Simulation summary

| Compound | Symmetry | Theory | ΔHf [eV/atom] |
|---|---|---|---|
| orthorhombic intermetallic Sr₄MgAg₃ | Pmm2 | DFT (r2SCAN) | -0.2 |